DFT results

| Formula | Symmetry | Case | Theory | Remark | Result |
|---|---|---|---|---|---|
| bixbyite In2O3 | - | diffusion of the S(O)-V(O) complex, doubly positive | hybrid DFT (HSE06) | - | energy barrier for three-dimensional migration 2.31 eV; energy of the highest-lying transition state in which the impurity atom moves 2.19 eV |
| InGaZnO4 | P2/m | complex formed by a gallium-on-zinc antisite and a vacancy on the zinc sublattice, chemically ordered alloy | hybrid DFT (HSE06) | the host may rearrange around Ga_Zn–v_Zn(+2); a lower state of Ga_Zn–v_Zn(+2) may be missing; the host may rearrange around v_Zn(+1); a lower state of v_Zn(+1) may be missing | pairing energy for Ga(Zn)^• + V(Zn)^• -> (Ga(Zn)-V(Zn))^•• (positive means attraction) 0.12 eV |
| BaZrN2 | P4/nmm | niobium-on-zirconium substitution | hybrid DFT (HSE06) | - | (+1/0) CTL above the VBM 2.07 eV; (+1/0) CTL below the CBM 0.00 eV |
| AlF3 | Cmcm | vacancy on the fluorine sublattice, at (x, y, z) = (0.22, 0.73, 0.25), Wyckoff 8g | r2SCAN with HSE06 band edges | - | luminescence band width at 300 K for capture of a hole by the defect with charge 0 1.08 eV |